Computed values

compound, system, method, remark, "Arrhenius activation energy at 250 °C, relative to the adsorbed state [eV]", "log10 k_fwd (k_fwd in s⁻¹, adsorbed reactant) at 250 °C", log10(k_rev/s⁻¹) at 250 °C, log10 of the reaction probability at 250 °C
"methylated amorphous SiO2 as a model for SiOCH, with 2.8 Si–CH3 nm⁻² and 1.4 OH nm⁻²", "reaction O-H* + Ru(EtCp)(NC4H4) → O-Ru(EtCp)* + pyrrole (Ru(EtCp)(NC4H4) = (ethylcyclopentadienyl)(pyrrolyl)ruthenium), 1.45 nm² periodic slab, gas held at 10 Pa", transition-state theory on rev-vdW-DF2//r²SCAN+rVV10, this method missed its lab check on sticking probabilities; one patch of a glass that a learned potential made; the slab may have a lower form, 1.18, 0.9, 8.9, -10.5